Computed values

- ReWS3Se, freestanding sheet: r²SCAN (remark: doubtful) work function 4.55 eV
- Nb2MoWS8, freestanding sheet, +0.5% biaxial strain in its plane: GGA-PBE work function 5.84 eV
- AuGaSeTe, freestanding sheet: HSE (remark: doubtful: this k-mesh is coarse for a metal) work function 4.70 eV
- Au2Te2Se, sheet: GGA-PBE work function 4.23 eV